Simulation summary

Q: What does DFT (r2SCAN) give for Os5Re2B4 (#166)?
A: The K0 is 384 GPa.